DFT results

At the r²SCAN level, cubic NbCo2Si (Fm-3m) shows an electronic density of states near the Fermi level (within about 0.2 eV) of 0.346 states/eV per atom, a mean Fermi velocity ⟨v_F⟩ of 4.391 10⁵ m/s, a DOS spin polarization near E_F of 76.99 % and a maximum site-projected spin moment of 1.396 μ_B. At the mBEEF level, orthorhombic PbSiCSn (Pmm2) (remark: doubtful) shows an electronic density of states near the Fermi level (within about 0.2 eV) of 0.325 states/eV per atom. According to MS-PBEl, monoclinic Ir7Al3 (C2/m) has an electronic density of states near the Fermi level (within about 0.2 eV) of 0.514 states/eV per atom. At the AM05 level, cubic TaCu3 (Fm-3m) shows an electronic density of states near the Fermi level (within about 0.2 eV) of 0.362 states/eV per atom and a mean Fermi velocity ⟨v_F⟩ of 4.627 10⁵ m/s.